Simulation summary

aluminum nitride, carbon–germanium complex (CN–GeAl), charge 0 by r²SCAN => Bader charge of Al (mean over 3 atoms 2.4 Å from the defect's centre) 2.39 e, Bader charge of N (mean over 3 atoms 2.4 Å from the defect's centre) -2.17 e, Bader charge of Al (one atom 2.9 Å from the defect's centre) 2.41 e, Bader charge of N (one atom 3.0 Å from the defect's centre) -2.41 e, Bader charge of Al (mean over 2 atoms 3.3 Å from the defect's centre) 2.41 e, Bader charge of N (mean over 2 atoms 3.3 Å from the defect's centre) -2.42 e